At the r2SCAN+rVV10//rev-vdW-DF2 level, the reaction SiH2* → SiH* + H* on Si-terminated ZrSi2(021) (axes c < a < b) (remark: the same calculation in rev-vdW-DF2 missed its lab check) shows a forward activation barrier from the adsorbed reactant of 0.28 eV.

At the transition-state theory on r2SCAN+rVV10 level, a single Cu adatom on Cu(111) at an S coverage of 0.25 ML (remark: not checked against measurements; the added element's arrangement is assumed) shows a k_hop per path along the easiest direction (T = 25 °C) of 31000 s⁻¹, a k_hop per path along the easiest direction (T = 100 °C) of 1.5e+06 s⁻¹, a k_hop per path along the easiest direction (T = 250 °C) of 1.2e+08 s⁻¹ and a k_hop per path along the easiest direction (T = 400 °C) of 1.4e+09 s⁻¹.

At the rev-vdW-DF2//r2SCAN+rVV10 level, acetylacetone (enol) adsorbed on a-HfO2 with a surface OH coverage of 6.7 per nm² (slab cell with a surface area of 1.19 nm²) (remark: not checked against measurements; one patch of a glass that a learned potential made) shows an adsorption energy for molecular (undissociated) adsorption, negative if favourable of -1.16 eV.

According to vdW-DF2, W(CO)6 on clean NiAl(110) (coverage 1.08 per nm², reacted: split into WC5O5 (on Al and Ni) and CO (on Ni), 1 W-C bond opened) (remark: the same calculation in r2SCAN+rVV10 missed its lab check; other products may be lower) has an energy of reactive adsorption from the gas phase, negative for exothermic adsorption of -0.48 eV.

According to r2SCAN+rVV10, the 180° wall between polar domains on the (11-20) plane of wurtzite Zn0.750Ca0.250O (armchair IDB, one randomly generated alloy supercell, N = 240 sites) (remark: not checked against measurements) has a wall energy of 162 mJ/m² and a mean energy barrier for one-step propagation of a planar domain wall of 84 mJ/m².

At the optB88-vdW//rev-vdW-DF2 level, the reaction Sc(acac)2* + H* → Sc(acac)* + Hacac* on Sc/Si-terminated ScSi(010) (axes c < a < b) (Hacac: acetylacetone (enol), acac: acetylacetonate) (remark: this method puts whole depositions too far uphill; the program warned about an electronic state) shows a ΔE of reaction with adsorbates at infinite separation of 2.77 eV.

According to harmonic transition-state theory on r2SCAN+rVV10//rev-vdW-DF2, the reaction Ti(N(CH3)2)2Cl* → Ti(N(CH3)2)2* + Cl* on Si-terminated C54-TiSi2(111) (remark: the same calculation in rev-vdW-DF2 missed its lab check on barriers) has a log10(kf/s⁻¹) at 200 °C of 6.0, a log10(kf/s⁻¹) at 300 °C of 7.2, a log10(kf/s⁻¹) at 400 °C of 8.1 and a common logarithm of the rate constant of the back reaction in s⁻¹ per site, at 300 °C and unit coverages of 11.3.

According to r2SCAN+rVV10, wurtzite GaN with 16.7% Mg and 16.7% Zr on the cation sublattice (zero pressure, one Ga32Mg8Zr8N48 SQS) has a mean Bader charge on Ga atoms of 1.64 e, a mean Bader charge on Mg atoms of 1.70 e, a mean Bader charge on Zr atoms of 2.29 e and a mean Bader charge on N atoms of -1.76 e.

At the TASK on r2SCAN geometries level, ZnO (P63mc) with B on 6.25% of the Zn sites (2.6×10²¹ cm⁻³) (periodic array of neutral dopants, at the undoped r2SCAN lattice, no spin-orbit coupling) (remark: the same calculation in HSE06 missed its lab check) shows a free-carrier optical mass for light polarised along c (rigid-band host, equal electron concentration) of 0.545 m_0 and an optical effective mass normal to c of the undoped host at the same electron density in the rigid-band approximation of 0.567 m_0.

According to CCSD(T)//PBE0-D3(BJ), the gas-phase reaction BiH2(NiPr2) → BiH2(NHiPr) + propene (remark: not checked against measurements) has an enthalpy of activation, ΔH‡, at T = 298 K for one step of 248.6 kJ mol⁻¹.

At the r2SCAN + a Boltzmann size-effect model level, D011 NiAl3 (J ∥ [001] on (010), single crystal, Fuchs-Sondheimer-type diffuse surfaces with p = 0) (remark: not checked against measurements; its bulk resistivity comes from a calculation that missed its lab check) shows a thin-film resistivity at 295 K and 5 nm thickness of 24.7 μΩ-cm, a thin-film resistivity at 295 K and 10 nm thickness of 20.4 μΩ-cm and a thin-film resistivity at 295 K and 20 nm thickness of 17.8 μΩ-cm.

According to DD-PBE0 on r2SCAN geometries, a single interstitial Mo atom in a-Nb2O5 (Fermi level at the middle of the band gap) (remark: not checked against measurements; a learned potential made the glass) has a charge state with the lowest formation energy of 6 e.

At the DD-PBE0 on HSE06 geometries level, a defect pair of an indium vacancy and a tin atom occupying an indium lattice site in ZnGaInO4 (space group P2/m) (Ga and Zn ordered in rows, charge -1, spin 1/2, on the In site with 6 O at a mean 2.19 Å and the In site with 6 O at a mean 2.19 Å, about C1 symmetry, nucleus: Sn with 6 O at 1.98 to 2.19 Å, part of the defect, 5.31 Å from the atom with the most spin) shows a spin-up minus spin-down electron count in the atom's Voronoi cell of 0.000 electrons.

According to r2SCAN+rVV10, a surface Ru atom (bonded to O and 9 Ru, and to 2 C of the adsorbate; 0.9 Å below the adsorbate-free surface's top heavy atom) beside the adsorbed product of the step Ru(dmbd)(CO)3 → Ru(dmbd)(CO)2* + CO* (dmbd = 2,3-dimethylbutadiene) on Ru(0001) slab with an ordered (2×2) overlayer of O adatoms in threefold hcp positions (¼ monolayer) (surface coverage 0.99 nm⁻²) (remark: the product may have lower forms) has a Ru-O bond distance of 2.03 Å, a Ru-Ru bond length (min) of 2.63 Å, a longest Ru-Ru bond distance of 2.85 Å, a distance from Ru to the nearest C atom of the adsorbate of 2.18 Å and a longest Ru–C(ads) bond length of 2.20 Å.

At the transition-state theory on rev-vdW-DF2//r2SCAN+rVV10 level, the reaction O-H* + MoO2Cl2 → O-MoO2Cl* + HCl at a full inhibitor layer of trimethoxy(propyl)silane (bound by Si(nPr)(OMe)3 + H* → SiC5H13O2* + CH4O; 2.3 per nm²), less one molecule per cell, on hydroxylated (-111) surface of monoclinic ZrO2, with 4.5 bridging OH groups per nm² (supercell area 1.33 nm², p_gas = 10 Pa) (remark: not checked against measurements; an unconfirmed saddle; with estimated vibrations) shows a lg(r_net / s⁻¹) per site, competing pathways excluded, T = 250 °C of 4.2, a lg(r_net / s⁻¹) per site, competing pathways excluded, T = 400 °C of 4.2 and a lg(r_net / s⁻¹) per site, competing pathways excluded, T = 550 °C of 4.1.

At the ωB97X-D3(BJ) level, gaseous InMe2(OtBu)⁺ (doublet, cation of: (tert-butoxo)dimethylindium) shows an indium–carbon distance (centre to ligand) of 2.092 Å, a R_In–O of 2.279 Å, a carbon–indium–carbon angle of 162 deg, a narrowest C–In–O angle of 98 deg and a maximum C-In-O angle of 100 deg.

At the HSE06 on r2SCAN geometries level, an O atom (bonded to 1 In, 1 Ga and 1 Zn; 1.61 Å from the defect) at interstitial H (charge +1; as a hydroxyl; nearest metals Ga at 2.4 Å, In at 2.6 Å, In at 2.6 Å, Zn at 2.7 Å and Zn at 2.9 Å) in a-In–Ga–Zn–O with cation ratio In:Ga:Zn = 1:3:6 (remark: such values missed their lab check; a learned potential made the glass) shows a ¹⁷O QCC (C_Q) of -5.04 MHz.

At the r2SCAN ΔSCF on r2SCAN+rVV10 geometries level, a C atom (bonded to H, 2 C and Zr; one of 5 alike) of intact adsorbed ZrCp(NMe2)3 on bare Ir(111) (coverage 0.98 per nm²) (remark: not checked against measurements; at best metastable, as a reacted form is lower; the hole is probably overscreened in this small cell; a charge-transfer final state, so the main line may lie higher) shows a core-level C 1s binding-energy shift (relative to C bonded to H, 2 C and Zr in gaseous ZrCp(NMe2)3, after adding the adsorbate-free surface's work function) of 0.74 eV and a final-state (screening) part of the C 1s shift (relative to C bonded to H, 2 C and Zr in gaseous ZrCp(NMe2)3, after adding the adsorbate-free surface's work function) of -1.52 eV.

At the r2SCAN with half a core hole level, an O atom (neighbours Ga at 1.86 Å (which has 4 O), Ga at 1.87 Å (4 O), In at 2.18 Å (6 O)) in a-In–Ga–Zn–O with cation ratio In:Ga:Zn = 4:2:3 (defect-free, melt-quenched sample 3, broadened by 1 eV, energy scale aligned to the experimental peak of ZnO) (remark: such values missed their lab check; a learned potential made the glass) shows an O K-edge absorption onset at a cross section of 0.25 Mb of 532.40 eV, a center of gravity of the O K-edge absorption from 528 to 548 eV of 539.06 eV, a 1st peak energy in O K-XANES (of 3 peaks) of 534.7 eV, an energy of the 2nd of 3 peaks in the O K-edge XANES of 538.6 eV and an oxygen K-edge NEXAFS peak position (3rd peak out of 3) of 544.2 eV.

At the rev-vdW-DF2 level, C2H6 on Al-terminated θ-CuAl2(001) (remark: this method missed its lab check on binding energies) shows a harmonic Gibbs free energy of adsorption at 10 Pa and 200 °C of 0.72 eV, a harmonic Gibbs free energy of adsorption at 10 Pa and 300 °C of 0.90 eV and a harmonic Gibbs free energy of adsorption at 10 Pa and 400 °C of 1.07 eV.

At the RPBE + defect scattering theory level, a substitutional indium impurity in Ag (space group Fm-3m) shows a dilute-limit defect resistivity per at.% of 1.82 μΩ cm per at.%.

At the RPBE//r2SCAN+rVV10 level, the removal of one surface atom as AlF(g) on aluminum (110) surface, bare before adsorption, with 1.1 × 10¹⁴ F atoms/cm² adsorbed (A = 0.90 nm² per surface cell) (remark: not checked against measurements; an upper bound) shows a lowest removal energy found among the sites, with any ligands supplied by the surface of 1.64 eV.

According to r2SCAN-D4/SMD//B3LYP-D4 with no outer waters, the aqueous-phase conversion of [La(H2O)9]³⁺ to [La(NO3)(H2O)7]²⁺ by uptake of NO3⁻ and loss of 2 H2O (ligand, in any protonation state: nitrate) (remark: the same calculation in ωB97M-V/SMD missed its lab check; the method's mean absolute error on like measurements is 8.8 log units) has a log₁₀ K_bind (25 °C) of 0.7.

According to r2SCAN + transition-state theory with a kT/h prefactor, a threefold-coordinated Si with a dangling bond and three Si neighbours near the interface of SiO2 with Si0.75Ge0.25(001) pseudomorphically strained to Si (0.8 Å into the Si0.75Ge0.25 from interface 2, total charge 0, reaction: Si• + NH3 → Si-NH2 + H) (remark: one path at one site in one model; the bonds that change differ from those named; the released atom ends up bonded, not free; the products have a lower arrangement; not checked against measurements) has a log10 of the backward rate constant in s⁻¹, including ZPE correction, at 125 °C of 4.4 and a log10 of the backward rate constant in s⁻¹, including ZPE correction, at 400 °C of 8.1.